Calculated properties

Formula	Symmetry	Method	Shear modulus [GPa]	Young's modulus [GPa]
La2Cu2Sn	Cmmm	r²SCAN	23	61
Au4Sn4Tl3	Immm	r²SCAN	12	33